Compound & System & Method & Remark & Result \\
\hline
neutral H atom interacting with a neutral Sc atom in vacuum & lowest electronic state found, relative to the separate atoms & scalar-relativistic PBE0 & not checked against measurements & interaction energy (0.6 Å apart) 39.61 eV; interaction energy (0.7 Å apart) 23.57 eV; interaction energy (0.8 Å apart) 14.40 eV; interaction energy (0.9 Å apart) 8.748 eV; interaction energy (1 Å apart) 5.028 eV; interaction energy (1.1 Å apart) 2.477 eV \\
neutral Be atom interacting with a neutral Cd atom in vacuum & lowest electronic state found, relative to the separate atoms & scalar-relativistic PBE0 & not checked against measurements & interaction energy (0.125 Å apart) 8805.5 eV; interaction energy (0.15 Å apart) 6399.5 eV; interaction energy (0.2 Å apart) 3795.7 eV; interaction energy (0.25 Å apart) 2432.0 eV; interaction energy (0.3 Å apart) 1608.8 eV; interaction energy (0.35 Å apart) 1098.6 eV \\
an isolated pair of neutral As and Bi atoms & lowest electronic state found, relative to the separate atoms & scalar-relativistic r²SCAN & not checked against measurements & interaction energy (0.8 Å apart) 620.2 eV; interaction energy (0.9 Å apart) 381.2 eV; interaction energy (1 Å apart) 237.3 eV \\
neutral Mo atom interacting with a neutral W atom in vacuum & lowest electronic state found, relative to the separate atoms & scalar-relativistic Hartree-Fock & not checked against measurements; lacks spin-orbit coupling, which matters here & interaction energy (1.8 Å apart) 5.139 eV; interaction energy (2 Å apart) 2.554 eV \\
an isolated pair of neutral Cd and Au atoms & lowest electronic state found, relative to the separate atoms & scalar-relativistic CCSD(T) & not checked against measurements & interaction energy (0.9 Å apart) 487.1 eV; interaction energy (1 Å apart) 311.1 eV; interaction energy (1.1 Å apart) 202.0 eV; interaction energy (1.2 Å apart) 132.4 eV; interaction energy (1.3 Å apart) 87.35 eV; interaction energy (1.4 Å apart) 57.30 eV \\
an isolated pair of neutral Fe and Pd atoms & lowest electronic state found, relative to the separate atoms & scalar-relativistic r²SCAN & not checked against measurements & interaction energy (0.7 Å apart) 552.9 eV; interaction energy (0.8 Å apart) 316.3 eV; interaction energy (0.9 Å apart) 188.4 eV; interaction energy (1 Å apart) 115.0 eV; interaction energy (1.1 Å apart) 71.09 eV; interaction energy (1.2 Å apart) 44.10 eV \\
an isolated pair of neutral Al and K atoms & lowest electronic state found, relative to the separate atoms & scalar-relativistic Hartree-Fock & not checked against measurements & interaction energy (0.4 Å apart) 1172.3 eV; interaction energy (0.45 Å apart) 849.7 eV; interaction energy (0.5 Å apart) 628.9 eV; interaction energy (0.6 Å apart) 370.1 eV; interaction energy (0.7 Å apart) 237.5 eV; interaction energy (0.8 Å apart) 163.3 eV \\
neutral Ne atom interacting with a neutral Au atom in vacuum & lowest electronic state found, relative to the separate atoms & scalar-relativistic MP2 & not checked against measurements & interaction energy (0.3 Å apart) 4853.0 eV; interaction energy (0.35 Å apart) 3257.8 eV; interaction energy (0.4 Å apart) 2276.9 eV; interaction energy (0.45 Å apart) 1633.7 eV; interaction energy (0.5 Å apart) 1190.7 eV; interaction energy (0.6 Å apart) 658.6 eV \\
neutral Ni atom interacting with a neutral Tl atom in vacuum & lowest electronic state found, relative to the separate atoms & scalar-relativistic Hartree-Fock & not checked against measurements & interaction energy (0.35 Å apart) 7995.1 eV; interaction energy (0.4 Å apart) 5459.5 eV; interaction energy (0.45 Å apart) 3859.2 eV; interaction energy (0.5 Å apart) 2784.7 eV; interaction energy (0.6 Å apart) 1475.4 eV; interaction energy (0.7 Å apart) 818.4 eV \\
neutral Li atom interacting with a neutral Ta atom in vacuum & lowest electronic state found, relative to the separate atoms & scalar-relativistic LDA & not checked against measurements; lacks spin-orbit coupling, which matters here & interaction energy (0.7 Å apart) 119.1 eV; interaction energy (0.8 Å apart) 73.04 eV; interaction energy (0.9 Å apart) 45.16 eV; interaction energy (1 Å apart) 27.87 eV; interaction energy (1.1 Å apart) 17.16 eV; interaction energy (1.2 Å apart) 10.59 eV \\
neutral Fe atom interacting with a neutral Te atom in vacuum & lowest electronic state found, relative to the separate atoms & scalar-relativistic CCSD(T) & not checked against measurements; less sure, as one determinant describes the pair poorly & interaction energy (1.1 Å apart) 104.2 eV; interaction energy (1.2 Å apart) 66.78 eV \\
neutral Fe atom interacting with a neutral Sn atom in vacuum & lowest electronic state found, relative to the separate atoms & scalar-relativistic ωB97M-V & not checked against measurements & interaction energy (0.7 Å apart) 618.4 eV; interaction energy (0.8 Å apart) 379.3 eV; interaction energy (0.9 Å apart) 243.0 eV; interaction energy (1 Å apart) 158.5 eV; interaction energy (1.1 Å apart) 102.6 eV; interaction energy (1.2 Å apart) 66.63 eV \\